Ti4O7 (P1)
functional: r2SCAN+U
C44: 87.7 GPa
C55: 94.7 GPa
C66: 76.6 GPa
C14: -6.2 GPa
C15: -15.4 GPa
C16: -12.0 GPa

Lu2Cu2In (P4/mbm)
functional: r2SCAN meta-GGA
C11: 139 GPa
C12: 58.7 GPa
C13: 67.6 GPa
C33: 113 GPa
C44: 58.1 GPa
C66: 40.3 GPa